Simulation summary

formula & symmetry & case & theory & remark & result & measured \\
\hline
SrHgSn & P6$_3$mc, no. 186 & +2% uniaxial strain along [0001] & BEEF-vdW & - & calculated band gap 0.0 eV & - \\
Pb$_4$CdS$_3$Se$_2$ & I4mm, no. 107 & +1.5% biaxial strain in the (110) plane & WC & - & calculated band gap 0.1 eV & - \\
tetragonal PbTiO$_3$ & P4mm, no. 99 & -2% uniaxial strain along [100] & r²SCAN & without LO-TO splitting & highest Γ-point phonon frequency 754 1/cm & unstrained PbTiO3 (tetragonal, P4mm): highest zone-centre phonon = 794 cm⁻¹ (single crystal, A1(LO3) mode, Raman) \\
Ta$_2$Ru & I4/mmm, no. 139 & - & WC+SOC & - & density of electronic states g(E) within roughly 0.2 eV on either side of the Fermi level 0.928 states/eV per atom; mean Fermi speed 3.664 10⁵ m/s & - \\
Sc$_2$Se$_2$Te & Immm, no. 71 & +1.5% biaxial strain in the (100) plane & GW (G0W0 from r²SCAN) & - & calculated band gap 1.8 eV & - \\
Cu$_2$SiO$_4$ & I$\bar{4}$2d, no. 122 & +1.6% biaxial strain in the (001) plane, other dimensions held & LDA+U & - & largest local spin magnetic moment μ$_{spin}$ 0.691 Bohr magnetons & - \\
Ga$_2$N & R$\bar{3}$m, no. 166 & - & GFN1-xTB (tight binding) & - & volume 16 Å3/atom & - \\
Ba$_2$SrO$_3$ & Cmcm, no. 63 & at 3 GPa & TM & - & volume 19 Å3/atom & - \\
TiPtAu$_2$ & Cmcm, no. 63 & - & EAM (force field) & without LO-TO splitting & highest Γ-point phonon frequency 208 1/cm & - \\
Ba$_2$P & I4/mmm, no. 139 & - & r²SCAN+SOC & doubtful & density of electronic states g(E) within roughly 0.4 eV on either side of the Fermi level 0.464 states/eV per atom & - \\
ZrRuSn & P$\bar{6}$2m, no. 189 & on the lattice of ZrRuAl & optB86b-vdW & - & magnetic moment 0.1 μ_B/atom & - \\
ScAl$_2$N$_3$ & P$\bar{6}$m2, no. 187 & +1.5% uniaxial strain along [1-100] & r²SCAN & without LO-TO splitting & highest Γ-point phonon frequency 806 1/cm & - \\
Cs$_4$TlBr$_5$ & I4, no. 79 & +1% biaxial strain in the (001) plane & r²SCAN & - & energy difference ΔE with respect to the unstrained lattice 0.915 meV per atom; half-trace of the in-plane stress tensor (compression negative) 0.307 GPa & - \\
YTiC & P4/nmm & on the lattice of YTiO & PBEsol & - & density of electronic states g(E) within roughly 0.2 eV on either side of the Fermi level 0.874 states/eV per atom & - \\
Hf$_2$Ti$_2$C & P$\bar{3}$m1, no. 164 & on the lattice of Hf2Ti2O & PBEsol & - & density of electronic states g(E) within roughly 0.2 eV on either side of the Fermi level 0.686 states/eV per atom & - \\
alpha-Ti & P6$_3$/mmc, no. 194 & -1% uniaxial strain along [11-20] & LDA & - & lowest optical-branch frequency at the BZ center (negative for an imaginary mode) 98.36 1/cm & - \\
LaInO & P4/nmm & - & PBEsol+SOC & - & calculated band gap 0.0 eV & - \\
Sr$_2$YLaIr & P4/mmm, no. 123 & - & r²SCAN & - & out-of-plane (c-axis) ρλ product 30.09 10⁻¹⁶ Ω m² & - \\
Ba2AgAuO4 & C2/m & - & r²SCAN & - & electron effective mass m* 0.72 m_e & - \\
PbSi3Ge4 & Pm & - & GFN1-xTB (tight binding) & - & B$_0$ 67 GPa & - \\
LiCdPTe4 & I-4 & -2.4% uniaxial strain along [110], other dimensions held & r²SCAN & - & lowest optical-branch frequency at the BZ center (negative for an imaginary mode) 27.50 1/cm & - \\
MnPt$_8$ & I4/mmm, no. 139 & - & HSEsol & - & magnetic moment 0.7 μ_B/atom & - \\
TiNbSiC & P63mc & - & SG4 & - & calculated band gap 0.0 eV & - \\
Sr$_3$CaH$_8$ & I4/mmm, no. 139 & - & HSE06 & - & calculated minimum direct band gap 1.607 eV & - \\